compound; space group; method; remark; mixing energy relative to Sr3In and La3In in the Fm-3m structure [meV per atom]
Sr2LaIn; Fm-3m; r2SCAN+rVV10; doubtful: it includes the strain energy of another functional's geometry; 190.3